Computed values

Compound	Symmetry	Case	Functional	B_0 [GPa]	experimental value
CuO	P4₂/mmc, #131	-	PBEsol	164	-
Pb2SeS	R-3m	1 + 1 superlattice	r2SCAN	55	-
hcp Ag	-	-	HSE06	88	Ag (fcc, Fm-3m): bulk modulus = 100 GPa (commercial purity)
Zr₂CoNiGe₂	P2₁/c, #14	superlattice, 2/2 stacking	SevenNet-0 (machine-learned potential)	155	-
Ag₂Sb₂TeSe	P2₁/c, #14	superlattice, 2/2 stacking	PET-OMat-S (machine-learned potential)	33	-
Zr₆GeBi₂	P6̄, #174	-	PET-MAD-S 1.6 (machine-learned potential)	105	-
MoWBC₂	Pmm2, #25	superlattice, 2/2 stacking	PET-MAD-S 1.6 (machine-learned potential)	322	-
LaCoIn₂Bi	P4/mmm, #123	-	HSE06	67	-